DFT results

Q: What does SevenNet-l3i5 (machine-learned potential) give for TiCd2 [P6_3/mmc]?
A: The lowest ω_opt(Γ) (< 0 if imaginary) is -29.63 cm^-1.

Q: What does PBE give for CdSiN2 [R3m] (at 4 GPa)?
A: The volume per atom is 12.2 Å3/atom.

Task: estimate the r²SCAN result for Sr2AlBiO6 [Fm-3m] (at 9 GPa).
Answer: a 7.819 Å, density 7.048 g/cm³, nearest-neighbor distance averaged over all atoms 2.066 Å, shortest Al–neighbor distance in the first coordination shell 1.870 Å, distance from Al to its farthest first-shell neighbor 1.870 Å and ΔV/V -5.016 %

Task: estimate the LDA result for MnNi2Cu [Cmmm].
Answer: net magnetization 0.00 μB/atom